First-principles data

When the (110) surface of MgHgS2 (space group P4/mmm) (8.1 Å film) is calculated with PET-OMAD-S (machine-learned potential), the surface energy is 0.3 J/m².
We ran PBE+D3(BJ) on a (11-20)-oriented Si2CGe surface (space group No. 156) (5.2 Å film) (remark: doubtful: it includes the strain energy of another functional's geometry) and found that its surface energy is 0.9 J/m².
When a (010)-oriented pyrite-type palladium diselenide surface (9.4 Å film) is calculated with MACE-MPA-0 (machine-learned potential), the surface energy is 0.2 J/m².
We ran PET-OMAD-S (machine-learned potential) on the (001) face of dicesium telluride (Cs2Te) (space group No. 62) (11.4 Å film) and found that its surface energy is 0.2 J/m².
When a (001)-oriented α-cristobalite silicon(IV) oxide surface (10.7 Å film) is calculated with LDA (remark: doubtful: it includes the strain energy of another functional's geometry), the surface energy is 2.1 J/m². Measurements on SiO2 (amorphous) find a mean surface energy of 0.27 J/m² (surface enthalpy).
When a (0001)-oriented Sr3CrN3 surface (space group No. 176) (10.5 Å film) is calculated with PBEsol (remark: doubtful: it includes the strain energy of another functional's geometry), the surface energy is 0.7 J/m².
When the (11-20) surface of ZnSiCS (space group R3m) (9.9 Å film) is calculated with LDA (remark: doubtful: it includes the strain energy of another functional's geometry), the surface energy is 1.1 J/m².
When a (111)-oriented L12 ScPt3 surface (6.9 Å film) is calculated with AM05 (remark: doubtful: it includes the strain energy of another functional's geometry), the surface energy is 2.2 J/m².
We ran LDA on a (11-20)-oriented Ga2AlSb3 surface (space group No. 156) (6.6 Å film) (remark: doubtful: it includes the strain energy of another functional's geometry) and found that its surface energy is 0.7 J/m².
We ran PBE on a (110)-oriented NiRu surface (space group No. 123) (10.9 Å film) (remark: doubtful: it includes the strain energy of another functional's geometry) and found that its surface energy is 2.5 J/m².
We ran r2SCAN on the (111) face of elemental iron (Fe) (space group No. 225) (15.7 Å film) (remark: doubtful) and found that its surface energy is 3.0 J/m². Experiment gives Fe (δ, Im-3m) a mean surface energy of 2.22 J/m² (high temperature, near melting point).
When a (010)-oriented PtNiSi2 surface (space group No. 26) (17.6 Å film) is calculated with r2SCAN+SOC (remark: doubtful: it includes the strain energy of another functional's geometry), the surface energy is 2.2 J/m².